SnBi12O20 (I23), iron substitutional on tin by the study of a defect (r2SCAN, against HSE06's band edges) -> defect's formation energy in mid-gap, under the growth that favours it -0.46 eV
monoclinic ZnP2(1 0 0) surface by the study of adsorption in HSE06+D4 (starting from r2SCAN's structures) -> adsorption energy of CO by HSE06+D4 -0.52 eV